Compound, Space group, Functional, Remark, Result
KLi6AsSe2, R-3m, r2SCAN meta-GGA, -, net moment 0.00 μB/atom
K3CuCoO4, "P-1, No. 2", r2SCAN meta-GGA, -, largest atomic moment 2.88 μB; magnetisation 0.00 T; lead of parallel spins over the best other order -18 meV per magnetic atom
SrAlO(BO3), "P-6, No. 174", r2SCAN meta-GGA, -, volume 11.3 Å³/atom
Li5Fe6P6, Cmm2, r2SCAN meta-GGA, -, density 3.67 g/cm³; energy above competing phases 45 meV/atom; cohesive energy 3.84 eV/atom; states at Fermi level 0.39 per eV per atom
CsRbSe, "P4/nmm, No. 129", DFT (PBEsol), -, computed least direct gap 1.86 eV
SrFeScO4, "P-1, No. 2", r2SCAN+U+rVV10, -, density 4.39 g/cm³; energy above competing phases 67 meV/atom
K2NiMnCl6, "P4/mmm, No. 123", r2SCAN+U, -, volume 23.9 Å³/atom
Ta2RuB2, I4/mmm, r2SCAN meta-GGA, -, density 12.32 g/cm³; energy above competing phases 771 meV/atom; cohesive energy 6.91 eV/atom; states at Fermi level 0.59 per eV per atom
Sr2Eu2P2O, "I4/mmm, No. 139", r2SCAN+rVV10, the magnetic order is undecided, net moment 2.00 μB/atom
Na2LiAlF6, "Fm-3m, No. 225", G0W0 from r2SCAN, -, least direct gap by G0W0 from r2SCAN 12.24 eV; excess of the least direct gap over the band gap by G0W0 from r2SCAN 0.00 eV
Gd2Y3P4, "R-3m, No. 166", r2SCAN+rVV10, -, density 5.23 g/cm³; energy above competing phases 27 meV/atom; cohesive energy 5.61 eV/atom; states at Fermi level 0.34 per eV per atom
Cs4Cu3F10, "C2, No. 5", r2SCAN meta-GGA, -, net moment 0.18 μB/atom
Bi4Th3O8S4, "I4/mmm, No. 139", "r2SCAN+rVV10, averaged at 300 K", -, mean hole mass 0.20 mₑ
Cu2InS3, Cc, r2SCAN+rVV10, -, energy of formation -0.53 eV/atom
Sr2FeNbO6, P4/mbm, r2SCAN+U, -, energy of formation -2.93 eV/atom
Ra3PbO5, "I4/mcm, No. 140", r2SCAN meta-GGA, -, net moment 0.00 μB/atom
potassium calcium iodide, "Cmcm, No. 63", vdW-DF-cx, -, energy of formation -1.61 eV/atom
CsVCl6, "R-3m, No. 166", DD-r2SCANH with spin-orbit coupling, -, excess of the least direct gap over the band gap by DD-r2SCANH 0.10 eV
Rb2CaH4, "I4/mmm, No. 139", r2SCAN meta-GGA, -, energy of formation -0.43 eV/atom
CsMn4AsS3, "Amm2, No. 38", r2SCAN meta-GGA, -, computed band gap 1.31 eV
CaMoF6, Fm-3m, r2SCAN+U, -, largest atomic moment 1.10 μB; magnetisation 0.00 T; lead of parallel spins over the best other order -1 meV per magnetic atom
Li3NdSb2, P-3m1, DFT (PBE), 4f moments left out, net moment 0.00 μB/atom
HoAu3, "Pmmn, No. 59", r2SCAN meta-GGA, -, energy of formation -0.79 eV/atom
Li2SrCaH6, P4/mmm, r2SCAN meta-GGA, -, electronic permittivity by r2SCAN 4.47